Computed values

Crystal, Symmetry, Case, Functional, Remark, Result
PdSBr, C2/m, +1.5% biaxial strain in the (001) plane, r2SCAN+rVV10, -, computed band gap 0.70 eV
monoclinic Pb5ZnSe6, C2/m, +2% strain applied along the [001] axis, DFT-PBEsol, doubtful, hole mass (harmonic mean over directions) 0.233 m_e